Calculated properties

CuHg2AlS4 (space group No. 82) | the study of doping limits (r2SCAN+rVV10, against HSE06's band edges) | n-type doping limit below the conduction-band bottom: 0.19 eV | p-type doping limit above the valence-band top: 0.32 eV | higher doping limit: 0.32 eV
wurtzite-derived zinc antimony nitride (space group No. 36) | the study of doping limits (r2SCAN, against HSE06's band edges) | n-type doping limit below the conduction-band bottom: -0.85 eV | p-type doping limit above the valence-band top: 1.04 eV
SrAg2Se2 (space group No. 164) | the study of doping limits (r2SCAN+rVV10, against HSE06's band edges) | n-type doping limit below the conduction-band bottom: 0.25 eV | p-type doping limit above the valence-band top: 0.12 eV | lower doping limit: 0.12 eV
Ca5Sb2Te2 (space group Cmce) | the study of doping limits (r2SCAN+rVV10, against HSE06's band edges) | n-type doping limit below the conduction-band bottom: 0.69 eV | p-type doping limit above the valence-band top: -0.44 eV | lower doping limit: -0.44 eV
Mg3TeO6 (space group R-3) | the study of doping limits (r2SCAN, against HSE06's band edges) | n-type doping limit below the conduction-band bottom: 0.55 eV
wurtz-stannite Ag2CdSiS4 | the study of doping limits (r2SCAN, against HSE06's band edges) | n-type doping limit below the conduction-band bottom: 0.87 eV | p-type doping limit above the valence-band top: 0.15 eV
α-tin selenide | the study of doping limits (r2SCAN+rVV10, against HSE06's band edges) | n-type doping limit below the conduction-band bottom: -0.04 eV | p-type doping limit above the valence-band top: -0.40 eV
Be2GeSiP4 (space group No. 82) | the study of doping limits (r2SCAN, against HSE06's band edges) | n-type doping limit below the conduction-band bottom: -0.36 eV | p-type doping limit above the valence-band top: -0.08 eV | lower doping limit: -0.36 eV